DFT results

Compound	Space group	Theory	Remark	Result
monoclinic Na2NiF4	Cm	r2SCAN+rVV10	the magnetic order is undecided	magnetic moment 0.29 μB per atom
Ca2Hf3Zr2O12	P-1	DFT-PBE	-	formation energy -3.36 eV per atom
NaCdAs	P4/nmm	DFT (r2SCAN)	-	formation energy -0.48 eV per atom
orthorhombic Lu7Pt4Ge6	Fmmm	DFT (r2SCAN)	-	volume 20.1 Å³ per atom